Simulation summary

Calculations on the copper (111) facet at a temperature of 150 °C, a pressure of 10000 Pa and a strain of −1% with PBE (remark: counted from water less hydrogen) yield a ΔE(O*) of 1.02 eV. Calculations on Ir(111) at +2% strain, 300 °C, 100 Pa with RPBE (remark: counted from water less hydrogen) yield a ΔE(O*) of 0.80 eV. Calculations on Os3Au/Os(0001) at −1.5% strain, 25 °C, 10000 Pa with RPBE (remark: counted from water less hydrogen) yield a ΔE(O*) of -0.14 eV. Calculations on Cu/Rh(111), 190 °C, 10000 Pa with RPBE (remark: counted from water less hydrogen) yield a ΔE(O*) of 0.72 eV. With PBE, we obtain for the −1% strained Ir<sub>3</sub>Au/Ru(0001) surface at 10000 Pa and 170 °C (remark: counted from water less hydrogen) a ΔE(O*) of 0.93 eV. Calculations on Pt/Ru(0001) at −1.5% strain, 400 °C, 1000 Pa with RPBE (remark: counted from water less hydrogen) yield a ΔE(O*) of 2.37 eV. Calculations on ruthenium (0001) with an overlayer of osmium (strain +1.6%, temperature 35 °C, pressure 10 Pa) with RPBE (remark: counted from water less hydrogen) yield a ΔE(O*) of -0.17 eV. Calculations on Cu3Ga/Cu(111) at −1% strain, 150 °C, 10000 Pa with PBE (remark: counted from water less hydrogen) yield a ΔE(O*) of 1.20 eV. Calculations on Rh/Ru(0001), 60 °C, 100 Pa with RPBE (remark: counted from water less hydrogen) yield a ΔE(O*) of 0.74 eV. With RPBE, we obtain for Pt/Rh(111) at +0.5% strain, 250 °C, 10000 Pa (remark: counted from water less hydrogen) a ΔE(O*) of 1.98 eV. Calculations on Os<sub>3</sub>Ir on the Os(0001) substrate at a temperature of 150 °C and a pressure of 100 Pa with PBE (remark: counted from water less hydrogen) yield a ΔE(O*) of -0.11 eV.